Calculated properties

* Tl3Sc2VSe6 (C2/m): r²SCAN+rVV10 volume 24.8 Å^3/atom